Simulation summary

Crystal & Theory & Adatom–Rh bond length (shortest) at the lowest-barrier diffusion transition state [Å] & Adatom z coordinate at the saddle point of the easiest hop, with the clean surface's topmost atom at z = 0 [Å] & net Bader charge at the saddle point of the lowest-energy hopping path [e] & Magnitude of the adatom's Hirshfeld spin moment at the transition state of the lowest-barrier hop [Bohr magnetons] \\
\hline
single Nb adatom on the Rh(111) surface & DFT (PBEsol) & 2.25 & 1.73 & 1.01 & 0.00 \\